DFT-r2SCAN predicts that Ca3GeSi2O9 in C2/c has a formation energy of -3.00 eV per atom.
DFT-r2SCAN gives LiMoO$_2$(PO$_4$) in Pna2$_1$ a formation energy of -2.27 eV per atom.
DFT-r2SCAN predicts that yttrium bismuth selenide (Y$_3$BiSe$_2$) in P$\bar{3}$m1 has a formation energy of -1.69 eV per atom.
r²SCAN+rVV10 gives CuAu-ordered In$_{0.5}$Ga$_{0.5}$Sb in P$\bar{4}$m2 a formation energy of -0.19 eV per atom.
DFT-r2SCAN gives Fe5Ni3 in Cmmm a formation energy of -0.05 eV per atom.
DFT-r2SCAN predicts that Nb5CuB2 in I4/mcm has a formation energy of -0.36 eV per atom.
DFT-r2SCAN predicts that intermetallic Ba$_4$Al$_5$ in P6$_3$/mmc has a formation energy of -0.30 eV per atom.
DFT-r2SCAN predicts that intermetallic Ni$_2$HfGa in Fm$\bar{3}$m has a formation energy of -0.56 eV per atom.
DFT-r2SCAN predicts that scandium telluride (Sc$_4$Te$_3$) in Cmmm has a formation energy of -0.97 eV per atom.
r²SCANh gives perovskite barium zirconium sulfide in Pnma a formation energy of -2.18 eV per atom.
r²SCAN+rVV10 predicts that intermetallic MgAu$_2$Ga in P6$_3$/mmc has a formation energy of -0.42 eV per atom.
r²SCAN+rVV10 predicts that BiMg2O2(AsO4) in Cmcm has a formation energy of -2.13 eV per atom.
DFT-r2SCAN predicts that InAl2N3 in Cmc21 has a formation energy of -1.12 eV per atom.
r²SCAN+rVV10 gives AlSiS in R$\bar{3}$m a formation energy of -0.68 eV per atom.
r²SCAN+U gives lithium vanadium oxide (LiV$_4$O$_{10}$) in P1 a formation energy of -2.33 eV per atom.
r²SCAN+rVV10 gives intermetallic Y$_6$MnBi$_2$ in P$\bar{6}$2m a formation energy of -0.59 eV per atom.
In the lab, PbC2O4 (P-1) shows a formation enthalpy of -1.261 eV/atom (298 K). r²SCAN+rVV10 predicts that PbC2O4 in P-1 has a formation energy of -1.32 eV per atom.
DFT-r2SCAN gives barium rhodium boride (BaRh$_2$B$_2$) in I4/mmm a formation energy of -0.58 eV per atom.
r²SCAN+rVV10 predicts that GaAlO3 in Pna21 has a formation energy of -2.73 eV per atom.
DFT-r2SCAN predicts that Zn$_6$GeSi$_2$Se$_{12}$ in I$\bar{4}$2m has a formation energy of -0.67 eV per atom.
r²SCANh gives ordered Hg$_{0.75}$Cd$_{0.25}$Se in Pmn2$_1$ a formation energy of -0.41 eV per atom.
DFT-r2SCAN predicts that DyNiSi2 in Cmcm has a formation energy of -0.88 eV per atom.
In experiments on CaTiO3 (Pnma), the formation enthalpy is -1660.6 kJ/mol, or -3.4422 eV/atom (298 K). DFT-r2SCAN gives tetragonal calcium titanate in I4/mcm a formation energy of -3.43 eV per atom.
r²SCAN+rVV10 gives TaNi2Te3 in P21/m a formation energy of -0.37 eV per atom.